r2SCAN-L gives the (010) surface of Sr2CaGa2Ge2 [Immm] (9.2 Å film) (remark: doubtful: it includes the strain energy of another functional's geometry) a surface energy of 0.89 J/m2.

LDA gives a neutral C vacancy (site 1 of 2) in Zr4AlC3 [P63/mmc] (48-atom cell) a density of states within about 0.4 eV of the Fermi level of 0.328 states/eV per atom.

r²SCAN gives oxygen-site sulfur (SO) in Ba2OTe [P4/nmm] (1 out of 8) a substitution energy of 2.27 eV.

HSE predicts that a (001) slab of YbNiGa [Pnma] (3.7-Å-thick slab) (remark: doubtful: it includes the strain energy of another functional's geometry) has a surface energy of 0.91 J/m2.

BEEF-vdW predicts that a (100) slab of RbCuCl3 (rubidium copper trichloride) [I4/mcm] (3.5-Å-thick slab) (remark: doubtful: it includes the strain energy of another functional's geometry) has a surface energy of 0.16 J/m2.

PET-OMat-S (machine-learned potential) predicts that nitrogen-site sulfur (SN) in B5N4P [I-4] (1 out of 16) has a substitution energy of 3.06 eV.

r²SCAN gives yttrium-site hafnium (HfY) in a sheet of YI3 (yttrium iodide) (1 out of 8) a net spin moment of the cell of 1 μB and a largest spin moment on one atom of 0.619 μB.

GGA-PBEsol gives AcZnAsO [P4/nmm] a bulk modulus of 72 GPa.

HSE predicts that AgHg2InS4 [Cm] (remark: doubtful: it includes the strain energy of another functional's geometry) has a formation energy of -0.38 eV/atom.

r2SCAN+SOC gives a neutral vacancy on the tin sublattice (VSn) in Ra2Sn [Fm-3m] (24-atom simulation cell) a calculated widest gap near the Fermi level of 0.309 eV and a calculated gap between filled and empty levels of 0.000 eV.

r²SCAN predicts that BaPtO3 (barium platinate) [C2/m] has a mean distance from Pt to its 6 nearest neighbours of 2.042 Å.

optB88-vdW predicts that SrInAlGe2 [P3m1] has a density of states within about 0.2 eV of the Fermi level of 0.120 states/eV per atom.